Crystal & Space group & System & Functional & Mean radial shift ⟨Δr⟩ of the defect's first neighbours (negative if inward) [Å] & Maximum host-atom displacement [Å] \\
\hline
Ta2Pd9Zn & No. 123 & neutral Zn_Pd defect (site 2 of 4), supercell size: 24 atoms & r²SCAN & 0.002 & 0.050 \\